Computed values

Q: What does transition-state theory on ωB97M-V//r²SCAN+rVV10 give for triethylaluminium adsorbed on amorphous SiO2 with 4.1 OH per nm² (1.45 nm² cell, gas at 10 Pa) (remark: not checked against measurements; one patch of a glass that a learned potential made; the slab has a lower form)?
A: The log10 of the equilibrium site occupancy (fraction of sites) by the intact molecule at 250 °C, neglecting reactions is -4.9.

Q: What does HSE06 on r²SCAN geometries give for an O atom (bonded to 3 Ga; 2.82 Å from the defect) at interstitial H (charge +1; as a hydroxyl; nearest metals Ga at 2.4 Å, Ga at 2.4 Å, Ga at 2.7 Å, Ga at 2.8 Å and Ga at 3.2 Å) in amorphous In-Ga-Zn oxide (In:Ga:Zn = 1:2:1) (remark: such values missed their lab check; a learned potential made the glass; includes a lasting rearrangement of the glass)?
A: The nuclear quadrupole coupling constant C_Q of ¹⁷O is 5.11 MHz.

Task: estimate the ωB97M-V/SMD//B3LYP-D4 result for the second transition state in the aqueous cleavage of the Si-O bond of Si(OH)2-O in the ring Si(OH)2O(Si(OH)2O)3 (a cluster model of SiO2) by OH⁻ (3 further explicit waters, etchant at 1 mol/L, associative path; at this point: Si-O breaks).
Answer: WBI of the Si–O bond to the leaving group 0.24, intrinsic atomic orbital (IAO) charge on the Si center 1.90 e and intrinsic atomic orbital (IAO) charge of the departing oxygen -1.05 e

Q: What does r²SCAN+rVV10 give for the etch step (*Si)(*SiH)SiCl2 + Cl2(g) → (*SiH)SiCl3 + *SiCl (Cl2 breaking the Si-Si back bond; once the site has reacted with 1 HCl) on H-terminated Si(110) (one H per surface Si atom) (1.25 nm² supercell)?
A: The length of the new Si-Cl bond in the product (shorter of two) is 2.04 Å and the length of the new Si-Cl bond in the product (longer of two) is 2.09 Å.